First-principles data

Crystal	Space group	System	Method	Remark	Result
lead tantalum oxide PbTa7O9	P4/mmm	-	DFT-HSE06	-	lowest optical phonon at the zone centre (negative if imaginary) -78.80 cm⁻¹
ScGaN2	P3m1	at 3 GPa	DFT-PBEsol	-	lattice constant a 3.343 Å; lattice constant c 5.187 Å; density 4.720 g/cm³; mean distance to the nearest neighbour 1.973 Å; shortest distance from Ga to its first shell of neighbours 1.934 Å; longest distance from Ga to its first shell of neighbours 2.000 Å
calcium iron silver silicide CaFeAgSi2	I-4m2	-	PBEsol+SOC	not the ground state	density of states within about 0.2 eV of the Fermi level 0.718 states/eV per atom; largest spin moment on one atom 1.907 μB; largest orbital moment on one atom, in size 0.053 μB
ordered Mg0.25Zn0.75Se	C2/m	-	PET-MAD-S 1.6 (machine-learned potential)	without LO-TO splitting	top optical phonon 266 cm⁻¹
ScAlGe	Cmcm	-	DFT-PBEsol	-	energy of formation -0.7 eV per atom
ordered CdSe0.2Te0.8	I-4	+2.25% shear strain between [110] and [001]	PET-MAD-S 1.6+D3(BJ) (machine-learned potential)	-	energy relative to the unstrained cell 1.041 meV/atom; shear stress 0.435 GPa
GeH2ClI	Pna21	-	HSE06+D3	-	longest distance from I to its first shell of neighbours 2.520 Å
tantalum vanadium oxide TaVO4	Pmc2_1	-	DFT-PBEsol	without LO-TO splitting	top optical phonon 712 cm⁻¹
Y3Hg4Al2 intermetallic	C2/m	-	DFT-PBEsol	-	density of states within about 0.2 eV of the Fermi level 0.576 states/eV per atom
Be4CdS3Te2	Imm2	+2.25% shear strain between [001] and [100]	LAK	-	mean electron mass 0.62 electron masses
Al2GeSe	I-42d	-	DFT-HSE06	-	energy of formation -0.4 eV per atom
MgPbS3SeSn2	Cm	on the lattice of PbCdSn2SeS3	DFT (LDA)	-	hole mass (harmonic mean over directions) 0.177 m_e
ordered Zr0.5Ti1.5CSe	P3m1	-	DFT (LDA)	doubtful: it includes the strain energy of another functional's geometry	energy of formation -1.2 eV per atom
IrWO4	I41md	-	optB88-vdW	-	density of states within about 0.4 eV of the Fermi level 0.468 states/eV per atom
TaW2Ga	Ama2	-	SCAN	doubtful: it includes the strain energy of another functional's geometry	energy of formation -0.1 eV per atom
strontium manganese silver phosphide SrMnAgP	P4/nmm	-	DFT-PBEsol	-	density of states within about 0.2 eV of the Fermi level 0.518 states/eV per atom; spin polarisation near the Fermi level -9.70 %; shear modulus (Hill average) 27.28 GPa; Young's modulus (Hill average) 72.57 GPa; elastic constant C11 129.8 GPa; elastic constant C12 81.26 GPa